Zn2GaAl3O8 [P1], neutral Al-on-Zn antisite (site 2 of 2), 28-atom cell, from the pure elements | PBEsol | ΔE_f: -1.9 eV
orthorhombic MoW2Si6 [C222] | HSE06 | calculated energy band gap: 0.4 eV